Computed values

magnesium orthosilicate (space group No. 164) by BLYP -> conduction-band effective mass 0.41 mₑ
TlAlPAs (space group No. 25) by TASK -> conduction-band effective mass 0.08 mₑ
Bi2O2S (space group Pnnm), +1.5% biaxial strain in the (100) plane by DFT-r2SCAN -> conduction-band effective mass 0.22 mₑ
Li<sub>2</sub>PbCrO<sub>4</sub> (space group No. 121) by SCAN -> conduction-band effective mass 1.01 mₑ
LiLu<sub>2</sub>NbO<sub>6</sub> (space group No. 14), -1.6% (010) biaxial strain by DFT-HSE06 -> conduction-band effective mass 1.17 mₑ
HfSnPt<sub>2</sub>S<sub>8</sub> (space group No. 10) by rev-vdW-DF2 -> conduction-band effective mass 0.46 mₑ
TlLi2BiCl6 (space group R-3), at 2 GPa by DFT-HSE06 -> conduction-band effective mass 0.70 mₑ
wurtzite gallium(III) phosphide (space group No. 186), [1-100], [11-20] shear strain component = +3.38% by PBEsol+D3 -> conduction-band effective mass 0.32 mₑ [expt.: GaP (F-43m): electron mass = 0.25 m_e (n-type, cyclotron mass, B along [100], pulsed-field cyclotron resonance)]
FrRbNaSb (space group No. 164) by TASK -> conduction-band effective mass 0.25 mₑ
CaPdO<sub>3</sub> (space group No. 186), in the unit cell of CaNiO<sub>3</sub> by DFT-PBEsol -> conduction-band effective mass 1.11 mₑ
C<sub>4</sub>H<sub>10</sub>N<sub>2</sub>S<sub>4</sub> (space group No. 14) by DFT (LDA) -> conduction-band effective mass 1.42 mₑ
Bi<sub>4</sub>As<sub>2</sub>O<sub>3</sub> (space group No. 164) by mTASK -> conduction-band effective mass 0.14 mₑ
PbZrP2O8 (space group C2/m) by DFT-PBEsol -> conduction-band effective mass 1.82 mₑ
SnGeSi<sub>4</sub>N<sub>8</sub> (space group No. 6) by DFT-PBEsol -> conduction-band effective mass 0.43 mₑ
BaSrPb<sub>4</sub>O<sub>6</sub> (space group No. 38), in the unit cell of BaSrSn<sub>4</sub>O<sub>6</sub> by DFT-HSE06 -> conduction-band effective mass 0.31 mₑ
coesite (SiO2) (space group C2/c), -0.8% biaxial strain in the (010) plane by DFT-PBEsol -> conduction-band effective mass 0.47 mₑ [expt.: SiO2 (amorphous): electron mass = 0.5 m_e (film, tunnelling effective mass, thermally grown thin oxide, Fowler-Nordheim tunnelling)]
C<sub>4</sub>MnNSe<sub>5</sub> (space group No. 15) by r²SCAN+D3(BJ) -> conduction-band effective mass 2.85 mₑ
Rb<sub>2</sub>TeCl<sub>4</sub>Br<sub>2</sub> (space group No. 139) by optPBE-vdW -> conduction-band effective mass 0.58 mₑ
Ca<sub>5</sub>MgTe<sub>5</sub>S (space group No. 8) by DFT-PBEsol (remark: doubtful) -> conduction-band effective mass 0.36 mₑ
monoclinic AlNbO4 (space group C2/m), +1.5% uniaxial strain along [010] by WC -> conduction-band effective mass 1.24 mₑ
Mg<sub>2</sub>ZrGeN<sub>4</sub> (space group No. 10) by DFT-r2SCAN (remark: doubtful) -> conduction-band effective mass 0.49 mₑ
C<sub>6</sub>H<sub>4</sub>BBrO<sub>2</sub> (space group No. 15), (001)-plane biaxial strain: -2.25%, cell clamped out of plane by r²SCAN+D3(BJ) -> conduction-band effective mass 1.41 mₑ
CuGaTi<sub>2</sub>O<sub>6</sub> (space group No. 146), -1.2% (10-10) biaxial strain by DFT-PBEsol (remark: doubtful) -> conduction-band effective mass 2.54 mₑ
CoPTe (space group P213) by MGGAC -> conduction-band effective mass 1.90 mₑ
CsRbTeSe (space group No. 156) by DFT-HSE06 -> conduction-band effective mass 0.34 mₑ
CCl<sub>3</sub>F<sub>3</sub>Ge (space group No. 12) by r²SCAN+D3(BJ) (remark: doubtful) -> conduction-band effective mass 2.42 mₑ
MgCdZnHgS<sub>4</sub> (space group No. 25) by SCAN+rVV10 -> conduction-band effective mass 0.18 mₑ
C<sub>6</sub>H<sub>2</sub>Cl<sub>2</sub>O<sub>4</sub> (space group No. 14), at 1.5 gigapascals by HSE06+D3(BJ) -> conduction-band effective mass 2.72 mₑ
C<sub>6</sub>H<sub>12</sub>N<sub>2</sub>S<sub>4</sub> (space group No. 2) by TASK (remark: doubtful) -> conduction-band effective mass 0.73 mₑ
BaHfPb<sub>2</sub>O<sub>6</sub> (space group No. 99) by revTPSS -> conduction-band effective mass 0.22 mₑ
PbH<sub>3</sub>Cl (space group No. 36), at 1 gigapascals by GLLB-SC -> conduction-band effective mass 0.48 mₑ
C<sub>10</sub>H<sub>4</sub>F<sub>2</sub>O<sub>2</sub>Se (space group No. 62) by PBEsol+D3(BJ) -> conduction-band effective mass 2.67 mₑ